Calculations on HgS$_{4}$Zn$_{3}$ (space group P6$_{3}$mc, No. 186) with vdW-DF2 (remark: doubtful: it includes the strain energy of another functional's geometry) yield a mixing energy relative to ZnS and HgS in the P63mc structure of 15.74 meV atom⁻¹.